Crystal & Symmetry & Case & Theory & Remark & Result \\
\hline
LuRu & Pm-3m & - & LAK & not checked against measurements & product of bulk resistivity and electron mean free path, ρ₀λ, for constant mean free path 7.31 ×10⁻¹⁶ Ω m² \\
single gas-phase pair of neutral Y and Pd atoms & - & lowest electronic state found, unrestricted calculation & scalar-relativistic MP2 & unlike r2SCAN's & N↑ − N↓ at 0.45 Å separation 1 \\
D022 Al3Ti(112) / 7.3 O atoms per nm² / D022 Al3Ti(112) junction & - & stacking from bottom to top, close-packed rows parallel, leads aligned & PBEsol + Landauer transport & the same calculation in r2SCAN missed its lab check on sharp joins of pure metals; an idealized interface; its magnetic state is unsure; a lower structure may exist & specific resistance, ↑ spin channel only 3.45 fΩ m²; spin-down specific resistance 3.45 fΩ m² \\
gas-phase reaction cod → cyclo[CH2CH2CHCHCH2CHCHCH] + H & - & cod: 1,5-cyclooctadiene & CCSD(T)//PBE0-D3(BJ) & not checked against measurements & ΔH$_{rxn}$ at 298 K 358.7 kJ mol⁻¹ \\
monoclinic ZrO$_2$($\bar{1}$11) with a bridging hydroxyl coverage of 4.5 OH/nm² & - & reaction O-Zr(NMe2)3* + O3 → O-Zr(NMe2)2(NMeCH2-OOOH)* (oxidant's insertion; following O-H* + Zr(NMe2)4 → O-Zr(NMe2)3* + HNMe2; the grafted Zr is bonded to two O of the surface), slab model with a 1.33 nm² lateral cell & r2SCAN+rVV10 & - & ΔE$_{ZPE}$ of the TS with respect to the separated reactants -0.09 eV; ZPE correction to the reaction energy, separated reactants → product 0.12 eV \\
lanthanum cobalt boride (LaCo$_2$B$_2$) & I4/mmm, no. 139 & r²SCAN geometry & PBEsol & - & a-axis ρ₀λ figure of merit in the constant-mean-free-path approximation 15.8 ×10⁻¹⁶ Ω m²; ρλ along the c axis at constant λ 11.6 ×10⁻¹⁶ Ω m²; resistivity × mean free path (constant MFP, based on direction-averaged conductivity) 14.1 ×10⁻¹⁶ Ω m² \\
Si vacancy near the SiO$_2$/Si(001) interface (model 3) & - & 2.0 Å into the Si from interface 2, at a site bonded to 4 Si & r2SCAN & one site in one model; shallow levels aren't counted; the defect moves or rebonds away from this site; includes a wider rearrangement of the stack & charge state stable for all Fermi levels in the Si band gap 0.00 e \\
gaseous SiMe3(CH2SiMe3) & - & - & PBE0-D3(BJ) & - & Si-C bond length (central atom to ligand) 1.877 Å; partial charge on the central Si from IAO population analysis 1.19 e; q(Si) of the central atom from Bader analysis 2.85 e \\
aluminum arsenide (AlAs) & - & vanadium substituting for Al, charge state 0, 2 unpaired spins, defect concentration 1e20 cm⁻³ & PBEsol (partly with r2SCAN force constants) + T-matrix and Boltzmann transport & the same calculation in r2SCAN missed its lab check; leaves out scattering by the defect's spin or reorientation & average rate of phonon scattering by defects at 0.5 THz from bond-stiffness changes alone 0.018 ns⁻¹; average rate of phonon scattering by defects at 1 THz from bond-stiffness changes alone 0.35 ns⁻¹; average rate of phonon scattering by defects at 1.5 THz from bond-stiffness changes alone 2.3 ns⁻¹; average rate of phonon scattering by defects at 2 THz from bond-stiffness changes alone 12 ns⁻¹; average rate of phonon scattering by defects at 3 THz from bond-stiffness changes alone 30 ns⁻¹; average rate of phonon scattering by defects at 4 THz from bond-stiffness changes alone 28 ns⁻¹ \\
HF-induced Si–Si bond scission in the silicon model cluster Si(SiH$_3$)$_2$(OH)–SiH$_3$ in the aqueous phase & - & 1 M etchant, 6 more waters treated explicitly, associative channel & ωB97M-V/C-PCM//B3LYP-D4 & this method missed its lab check; in ωB97M-V/SMD it lies below a neighboring minimum, so is no barrier from that side & ΔG(separated reactants → H-transfer TS3) at 25 °C 93.9 kJ mol⁻¹ \\
the Σ5 (210)[001] symmetric tilt grain boundary in C11b MoSi2 & - & - & r2SCAN & not checked against measurements & separation work 3.30 J m-2 \\
In-Ga-O in the amorphous phase (In:Ga at. ratio 1:1) & - & In atom (bonded to 5 O; 3.76 Å from the defect) at an O vacancy (charge +2; the missing O was bonded to 1 In and 2 Ga; nearest metals Ga at 1.9 Å, In at 2.5 Å, Ga at 2.7 Å, In at 3.4 Å and Ga at 3.5 Å) & LAK on r2SCAN geometries & such values missed their lab check, which had only other elements; a learned potential made the glass; includes a lasting rearrangement of the glass; the sign means little, as η is near 1 & ¹¹⁵In quadrupolar coupling constant C_Q -188 MHz \\